According to r²SCAN, the (101) surface plane of HfV<sub>2</sub> (I4<sub>1</sub>22, #98) (Hf termination above V) has a WF of 3.7 eV.